DFT results

AuGaTe2 (I-42d) by r2SCAN+rVV10 → ρ_calc 7.32 g/cm3, energy relative to competing phases 34 meV atom⁻¹, atomization energy per atom 3.19 eV/atom, total density of states (TDOS) at E_F 0.00 per eV per atom
BaFN3 (No. 129) by r²SCAN → ρ_calc 3.97 g/cm3, energy relative to competing phases 58 meV atom⁻¹, atomization energy per atom 4.86 eV/atom
BaBi2Li2 (No. 129) by r²SCAN → ρ_calc 6.65 g/cm3, energy relative to competing phases -18 meV atom⁻¹, atomization energy per atom 2.78 eV/atom, total density of states (TDOS) at E_F 0.401 per eV per atom
CoGe3La (No. 107) by r²SCAN → ρ_calc 7.43 g/cm3, energy relative to competing phases -52 meV atom⁻¹, atomization energy per atom 4.63 eV/atom, total density of states (TDOS) at E_F 0.35 per eV per atom
β-Li2SO4 (P21/c) by r²SCAN → ρ_calc 2.24 g/cm3, energy relative to competing phases -142 meV atom⁻¹, atomization energy per atom 4.54 eV/atom [measured: density = 2.22 g/cm³ (monoclinic)]
Cu2GaSr2 (No. 166) by r²SCAN → ρ_calc 4.42 g/cm3, energy relative to competing phases 18 meV atom⁻¹, atomization energy per atom 3.07 eV/atom, total density of states (TDOS) at E_F 0.58 per eV per atom
Ba2F2O3Zr (No. 119) by r2SCAN+rVV10 → ρ_calc 5.55 g/cm3, energy relative to competing phases 316 meV atom⁻¹, atomization energy per atom 6.15 eV/atom
PdTeSe (Cc) by r2SCAN+rVV10 → ρ_calc 7.68 g/cm3, energy relative to competing phases 0 meV atom⁻¹, atomization energy per atom 3.55 eV/atom, total density of states (TDOS) at E_F 0.23 per eV per atom
La5Mg (No. 164) by r²SCAN → ρ_calc 5.65 g/cm3, energy relative to competing phases 62 meV atom⁻¹, total density of states (TDOS) at E_F 1.24 per eV per atom
Ga2Lu (No. 191) by r²SCAN → ρ_calc 8.86 g/cm3, energy relative to competing phases -27 meV atom⁻¹, atomization energy per atom 3.97 eV/atom, total density of states (TDOS) at E_F 0.33 per eV per atom
Au2HgSr (No. 225) by r²SCAN → ρ_calc 11.82 g/cm3, total density of states (TDOS) at E_F 0.25 per eV per atom
2H-niobium ditelluride by r2SCAN+rVV10 → ρ_calc 7.02 g/cm3, energy relative to competing phases -48 meV atom⁻¹, atomization energy per atom 4.47 eV/atom, total density of states (TDOS) at E_F 0.47 per eV per atom [measured: NbTe2 (hexagonal): density = 7.62 g/cm³]